Q: What does mBEEF give for YCu4Al2 (space group I4/mmm)?
A: The 589 nm reflectivity is 53.78 %, the index of refraction at 589 nm is 2.966, the imaginary part of the refractive index at 589 nm is 3.153, the index of refraction at 193 nm is 1.085 and the imaginary part of the refractive index at 193 nm is 1.971.

Task: estimate the HISS result for the (110) surface of Cs2KIrF6 (space group Fm-3m) (12.8 Å film).
Answer: valence band maximum below the vacuum level 5.83 eV